First-principles data

Nb on Hf's site next to Si on Hf's site in monoclinic HfO2 [P21/c] (net spin 1 μB at charge 0 and 2 μB at charge -1, in a metastable form at charge 0) was studied in r2SCAN meta-GGA (remark: such energies were too low in their lab check), where its vertical emission energy if radiative (electron capture at charge 0) equals 0.21 eV and its vertical photoionization energy (electron release from charge -1) equals 1.81 eV.

a near-interface O vacancy complexed with 2 H atoms at HfO2/Si(001) (6.5 Å into the amorphous HfO2 from interface 1, the upper (001) face of Si against HfO2) was studied in r2SCAN meta-GGA (remark: one site in one model; shallow levels aren't counted), where its stable charge with the Fermi level at the VBM of Si equals 2 e and its stable charge with the Fermi level at the CBM of Si equals 0.00 e.